compound  space group  case  method  remark  result
AlN  -  O_N-O_N complex, charge +1, spin 1/2, about Cs symmetry, nucleus: Al with 3 N at 1.88 to 1.91 Å and 1 O at 1.98 Å, 2.96 Å from the atom with the most spin, mean of 2 alike  HSE06  this charge is never the stable one; the isotropic part lacks core polarization  ²⁷Al Fermi contact coupling A_iso 32.1 MHz; ²⁷Al anisotropic hyperfine constant b (A∥ = a + 2b) 7.71 MHz
InAl₇N₈  Cm, No. 8  Mnᵢ, an ordered alloy  r2SCAN  a lower state may be missing  N_unpaired (q = +4) 3; N_unpaired (q = +2) 5; N_unpaired (q = 0) 3; on-site magnetic moment of Mn in the +4 charge state, integrated over the PAW sphere 2.69 μB; on-site magnetic moment of Mn in the +2 charge state, integrated over the PAW sphere 4.18 μB; on-site magnetic moment of Mn in the 0 charge state, integrated over the PAW sphere 2.82 μB
H₂O adsorbed on Ru(0001) with a precoverage of 2.0 CH₂CHCHCH₂ nm⁻²  -  1.02 nm² cell  rev-vdW-DF2  this method missed its lab check on clean surfaces  adsorbate binding energy (negative = attractive) -0.46 eV; coverage-induced change in adsorption energy from the clean surface (positive if weaker) 0.15 eV
interstitial H in non-crystalline In-Sn oxide of metal ratio In:Sn = 5:1  -  charge -1, with H bonded to In at 1.87 Å, In at 1.94 Å, and 2.56 Å from the nearest O  r2SCAN  a learned potential made the glass; this method's wavenumbers just missed their lab check  highest harmonic wavenumber of H 1574 cm⁻¹; Bader charge on H -0.48 e
adsorbate-free monoclinic HfO₂(-111)  -  one impact of a neutral 25 eV F atom, incident along the normal, on a line that passes 0.80 Å from O 1.2 Å below the top and 1.59 Å from Hf 1.2 Å below the top, slab at 0 K, depths below the host's highest atom, negative above it  r2SCAN molecular dynamics  one trajectory, not a mean  E_kin of the slab at 0.6 fs 0.00 eV; E_kin of the slab at 4.5 fs 0.00 eV; E_kin of the slab at 8.4 fs 0.02 eV; E_kin of the slab at 12.3 fs 0.03 eV; E_kin of the slab at 16.3 fs 0.35 eV; E_kin of the slab at 21.2 fs 5.82 eV
bare GaN(10-10)  -  Cl atom (bonded to Si, and to Ga of the surface; Cl-Si 2.13 Å, Cl-surface Ga 2.53 Å; one of 2 alike) of intact adsorbed Si2Cl6, coverage 1.01 per nm²  r2SCAN on r2SCAN+rVV10 geometries  partly dissociated, with a bond stretched by over 18%; at best metastable, as a reacted form is lower  ground-state Bader charge of Cl -0.70 e; net Bader charge of the core-ionized chlorine atom, core-hole charge included -0.03 e; change in adsorbate Bader electron population from the ground state to the core-hole state (overestimates electron transfer) 0.19
cubic Y₂O₃  Ia-3, No. 206  Ni_Y, on the Y site with 6 O neighbours at a mean 2.28 Å, net spin 0 μB at charge +1 and 1 μB at charge 0  DD-r2SCAN  -  (+/0) donor level above the valence band 1.38 eV; (+/0) donor level below the conduction band 5.44 eV
amorphous Al2O3 on amorphous InGaZnO4  -  O atom (bonded to 2 Ga at 1.83 to 1.87 Å and 1 Zn at 2.04 Å; 2.1 Å from the defect's centre; 2.2 Å into the amorphous InGaZnO4 from the interface) at an O vacancy (charge +2; 3.9 Å into the amorphous InGaZnO4 from the interface) in a stack  PBEsol ΔSCF on HSE06 geometries  atoms' shifts narrowly missed their lab check; one small model of the interface; includes a wider rearrangement of the stack; an unsure alignment  O 1s binding energy shift with respect to the same atom without the defect 0.82 eV; initial-state contribution to the O 1s core-level shift relative to the same atom without the defect 0.80 eV; contribution of final-state screening to the oxygen 1s XPS shift compared with the same atom without the defect 0.02 eV
(110)-oriented GaP surface, otherwise free of adsorbates  -  reaction H2(g) + Cl* → H* + HCl(g) (exchange with a surface group; the molecule's H atom bonds to the surface group's Cl atom, and the rest of the molecule stays on the surface) at a surface Ga atom, a neighbouring P bears H, 1.25 nm² cell  r2SCAN+rVV10  not checked against measurements; includes a rearrangement of the surface; that state lies past the path's highest saddle  ΔE_ads of the pre-reaction complex (negative when bound) -0.14 eV
polar orthorhombic (Pca21) ZrO2 with Sr on 6.25% of the cation sites and Ta on 12.5% of the cation sites  -  stress-free, one quasi-random Zr26Ta4Sr2O64 cell, single domain, axis 1 the long one and 3 along the polarization as counted from fluorite  LDA  not checked against measurements  stiffness coefficient C11 359 GPa; stiffness coefficient C22 374 GPa; stiffness coefficient C33 380 GPa; stiffness coefficient C23 137 GPa; stiffness coefficient C13 128 GPa; stiffness coefficient C12 153 GPa
RuAl(110) with 1.0 chlorine atoms per square nanometre on the terrace  -  etch step *Ru + *Cl → RuCl(g) (the Ru is an adatom, and takes Cl from the terrace), 1.00 nm² cell  r2SCAN+rVV10  not checked against measurements; its electronic state is in doubt; r2SCAN+rVV10's magnetism here may be an artefact; the open-shell product is less sure  desorption energy (E_des) of the gas-phase product 5.40 eV
hydroxylated α-cristobalite SiO₂(101) (single silanols, 4.9 OH/nm²)  -  C atom (in C2H4Ga; bonded to 2 H, C and Ga; one of 2 alike) of the adsorbed product of the step O-GaEt2* → O-Ga(CH2CH2)* + C2H6 (earlier: GaEt3 binds at O-H and loses Et as C2H6), coverage 0.61 per nm²  HSE06 ΔSCF on r2SCAN+rVV10 geometries  not checked against measurements; the product may have lower forms  ΔE_B(C 1s) vs. C bonded to 2 H, C and Ga in the free GaEt3 molecule -0.55 eV